crystal	symmetry	method	result
hexagonal Sc₃AgAl₃Ge₂	P6̄2m	r²SCAN	theoretical density 4.819 g/cm^3; ⟨dNN⟩ 2.679 Å; length of lattice vector a 6.757 Å; length of lattice vector c 4.086 Å; avg. NN distance at the Ag site (9 neighbors) 2.693 Å
trigonal SbO	P3̄m1	r2SCAN+D3(BJ)	volume 18.1 Å3/atom